DFT results

HSE run on HgCd3Te4 (I-42m) finished: theoretical band gap = 1.1 eV; vs measured: Cd0.75Hg0.25Te (alloy, F-43m): optical gap = 1.15 eV (film, electrodeposited as x = 0.72, annealed at 300 C with Hg loss, optical absorption)
HSE run on Ti3SiN4 (Pm-3m) finished: theoretical band gap = 0.0 eV